{"formula": "orthorhombic Ni₅Fe₃", "sg": "Cmmm", "xc": "DFT (PBEsol)", "ν (Hill average)": 0.295, "longitudinal wave velocity of the polycrystalline aggregate [km/s]": 6.363, "aggregate shear-wave velocity VS [km/s]": 3.432, "elastic Debye temperature θD [K]": 517.7}